DFT results

Calculations on a pair made of an O vacancy defect and Si on the Hf site (Vac_O–Si_Hf) in monoclinic HfO2 (charge +1, spin 1/2, on the O site with 3 Hf at a mean 2.08 Å, about C1 symmetry, nucleus: Hf with 6 O at 2.02 to 2.29 Å, 3.8 Å from the atom with the most spin) with hybrid DFT (HSE06) (remark: hardly checked against measurements for such a metal; this charge is never the stable one; the orbital term is left out, and may be large; the isotropic part lacks core polarization) yield a principal component of A(¹⁷⁷Hf) with the smallest absolute value of 224 MHz, a ¹⁷⁷Hf HFC principal value Aii (second largest in magnitude) of 230 MHz and a largest-magnitude principal value of the ¹⁷⁷Hf hyperfine tensor of 260 MHz.